First-principles data

VS3 (space group P21/m), (102) surface, ending in half a plane of S over S, V, S, S, half a plane of S and S by r2SCAN+rVV10 -> local magnetic moment of the topmost V atoms 1.04 Bohr magnetons
(110)-oriented Co2FeO4 surface (space group Imma, no. 74), terminated by a half-occupied layer of Co, with CoFeO4 beneath by r2SCAN+U -> local magnetic moment of the topmost Co atoms 2.45 Bohr magnetons, local magnetic moment of the topmost Fe atoms 3.83 Bohr magnetons